DFT results

Crystal & System & Theory & Remark & Result \\
\hline
F-terminated Si(111) with one F per top-layer Si atom & etch step (*Si)3Si• + HCl(g) → (*Si)3SiCl + H(g) (the dangling bond taking Cl from HCl), lateral cell area of 1.15 nm² & transition-state theory on HSE06-D3(BJ)//r²SCAN+rVV10 & this method missed its lab check on barriers; semilocal DFT tends to lower or remove radicals' barriers & log10 r (r in s⁻¹ per free site) from the gas phase at 1 Torr, 25 °C -6.0; log10 r (r in s⁻¹ per free site) from the gas phase at 1 Torr, 250 °C -1.7; log10 r (r in s⁻¹ per free site) from the gas phase at 1 Torr, 600 °C 0.8; log10 of the first-order rate constant in s⁻¹ for reaction of the adsorbed reactant at 25 °C -1.0; log10 of the first-order rate constant in s⁻¹ for reaction of the adsorbed reactant at 250 °C 4.9; log10 of the first-order rate constant in s⁻¹ for reaction of the adsorbed reactant at 600 °C 8.1 \\
amorphous SiO2 surface bearing 4.1 OH groups per nm² & reaction O-SiCl3* + H2O → O-SiCl2(OH)* + HCl (co-reactant's ligand exchange; following O-H* + SiCl4 → O-SiCl3* + HCl; the grafted Si is bonded to one O of the surface), 1.45 nm² slab cell & transition-state theory on r²SCAN+rVV10 & this method missed its lab check on barriers; a higher saddle may lie on the way; one patch of a glass that a learned potential made & log10 r (r in s⁻¹ per free site), from the gas phase at 1 Torr and 100 °C -0.9; log10 r (r in s⁻¹ per free site), from the gas phase at 1 Torr and 200 °C -0.6; log10 r (r in s⁻¹ per free site), from the gas phase at 1 Torr and 300 °C -0.3; log10 r (r in s⁻¹ per free site), from the gas phase at 1 Torr and 400 °C -0.2; log₁₀ of the first-order rate constant for reaction from the adsorbed state, in s⁻¹, at 100 °C 2.3; log₁₀ of the first-order rate constant for reaction from the adsorbed state, in s⁻¹, at 200 °C 3.9 \\
otherwise H-terminated Si(001)-(2×1) & reaction AsH3(g) → AsH2* + H* (dissociative adsorption) at the two atoms of one dimer (bare Ge and bare Ge), 2.36 nm² slab cell & transition-state theory on rev-vdW-DF2//r²SCAN+rVV10 & r2SCAN+rVV10 missed its lab check on barriers & log10 r (r in s⁻¹ per free site), from the gas phase at 1 Torr and 400 °C 2.1; log10 r (r in s⁻¹ per free site), from the gas phase at 1 Torr and 600 °C 2.2; log10 r (r in s⁻¹ per free site), from the gas phase at 1 Torr and 800 °C 2.4; log10 r (r in s⁻¹ per free site), from the gas phase at 1 Torr and 1000 °C 2.5; log₁₀ of the first-order rate constant for reaction from the adsorbed state, in s⁻¹, at 400 °C 8.0; log₁₀ of the first-order rate constant for reaction from the adsorbed state, in s⁻¹, at 600 °C 9.0 \\